{"compound": "the gas-phase insertion IrCl3 + SiF2 → Ir(SiClF2)Cl2", "method": "collision theory for hard spheres 5 Å across", "remark": "not checked against measurements; no saddle was found, and the real rate may be far lower; may be far slower at low pressure", "log10 rate constant (upper bound, cm3 molecule-1 s-1, 100 °C, high-P limit)": -9.5, "log10 rate constant (upper bound, cm3 molecule-1 s-1, 200 °C, high-P limit)": -9.5, "log10 rate constant (upper bound, cm3 molecule-1 s-1, 300 °C, high-P limit)": -9.4, "log10 rate constant (upper bound, cm3 molecule-1 s-1, 400 °C, high-P limit)": -9.4}
{"compound": "Ge(111):H (1 H per top Ge)", "system": "etch step (*Ge)GeH2F → *GeF + GeH2(g) (GeH2 leaving), computational cell spanning 1.25 nm² in the surface plane", "method": "rev-vdW-DF2//r²SCAN+rVV10", "remark": "r2SCAN+rVV10 missed its lab check on barriers; the products lie above the transition state; the saddle covers only part of the step", "energy barrier [eV]": 1.44, "effective barrier (largest energy rise from an earlier to a later state along the pathway, including desorption) [eV]": 2.17}
{"compound": "amorphous Al2O3 with 7.2 OH groups/nm²", "system": "surface Al atom (bonded to 4 O, and to O of the adsorbate; 1.7 Å below the adsorbate-free surface's top heavy atom) beside intact adsorbed Hf(OtBu)4, at a coverage of 0.45/nm²", "method": "HSE06 ΔSCF on r²SCAN+rVV10 geometries", "remark": "its lab check passed, but had no case like this; one small patch, and a learned potential made the glass; the surface is metastable, as it has a lower form; partly dissociated, with a bond stretched by over 18%; a bond of the surface opens", "Al 2p3/2 relative binding energy (substrate line set to zero) [eV]": 0.43}
{"compound": "aluminum arsenide AlAs", "system": "interstitial Mn (Mn_{i})", "method": "r²SCAN with HSE06 band edges", "remark": "a lower state may be missing; such peaks were too low in GaN", "E_em (radiative h⁺ capture, initial charge +1) [eV]": 0.92}
{"compound": "Co at a Ru site of the [1-10] Σ9 (221) symmetric tilt grain boundary in RuAl with the CsCl structure", "system": "areal solute density 1/0.80 nm⁻²", "method": "DFT (r2SCAN)", "remark": "not checked against measurements", "segregation energy at the most stable site, relative to a substitutional site in bulk RuAl (negative = favorable segregation) [eV]": -0.18}
{"compound": "first intermediate in the aqueous oxidation of the Si-Ge bond of Si(OH)3-Ge(GeH3)3 (a cluster model of SiGe) by peracetic acid", "system": "3 further explicit waters, etchant at 1 mol/L, multistep oxidation; at this point: adduct", "method": "B3LYP-D4/C-PCM", "r(Si–Ge_leaving) [Å]": 2.437}
{"compound": "monoclinic ZrO2", "space_group": "P21/c", "system": "C on O's site, on the O site with 3 Zr neighbours at a mean 2.09 Å, net spin 1 μB at charge +5 and 0 μB at charge +4, in a metastable form at charge +4", "method": "DD-r²SCAN", "remark": "it has rearranged away from the named sites; one charge is never the lowest (negative U); the host also self-traps holes; such values missed their lab check", "PL band width W(0 K) for hole capture by the +4 state [eV]": 0.66}
{"compound": "added B atom in a-Ru46W28N26", "system": "inserted into the largest voids, then relaxed, average over sites", "method": "PBEsol on r²SCAN geometries", "remark": "not checked against measurements; a learned potential made the glass", "solution energy with respect to elemental bulk B [eV]": -0.76}